Computed values

HSE06 ΔSCF on r2SCAN+rVV10 geometries run on bare anatase-phase TiO2 (101) substrate, N atom (in C2H6N; bonded to 2 C, and to Ti of the surface; one of 2 alike) of the adsorbed product of the step Hf(NMe2)3* → Hf(NMe2)2* + NMe2* (earlier: Hf(NMe2)4 dissociates at its bond to NMe2), θ = 0.86 nm⁻² (remark: its lab check passed, but had no case like this; the product may have lower forms) finished: N 1s core-level binding energy (CLBE, from the surface's pre-adsorption vacuum level, aligned to one measured peak) = 403.30 eV
PBEsol run on single In adatom at a close-packed step on vicinal Mo(110) (remark: the same calculation in r2SCAN+rVV10 missed its lab check on metal adatoms) finished: adsorption energy of the adatom attached to the step from the lower terrace, free-atom reference (negative = bound) = -4.071 eV